{"compound": "one adsorbed Bi atom on an Ta(100) substrate", "method": "transition-state theory on PBEsol with r2SCAN+rVV10's prefactor", "remark": "the same calculation in r2SCAN+rVV10 missed its lab check on barriers", "hop frequency per pathway in the easiest direction at 25 °C [s⁻¹]": 2.3e-17, "hop frequency per pathway in the easiest direction at 100 °C [s⁻¹]": 1.7e-11, "hop frequency per pathway in the easiest direction at 250 °C [s⁻¹]": 7.9e-05, "hop frequency per pathway in the easiest direction at 400 °C [s⁻¹]": 0.40}
{"compound": "amorphous In-Zn oxide (In:Zn = 2:1)", "system": "O atom (bonded to 1 In and 2 Zn; to 2 In and 2 Zn without the defect; 3.22 Å from the defect) at interstitial H (charge -1; as a hydroxyl; nearest metals Zn at 2.4 Å, Zn at 2.5 Å, In at 2.7 Å, In at 2.8 Å and In at 3.0 Å)", "method": "r²SCAN", "remark": "such values missed their lab check; a learned potential made the glass; metals trap two of the electrons, and in HSE06 such forms are almost never as stable as charge +1; includes a lasting rearrangement of the glass; the sign means little, as η is near 1", "¹⁷O quadrupolar coupling constant C_Q [MHz]": 1.72, "η_Q": 0.94}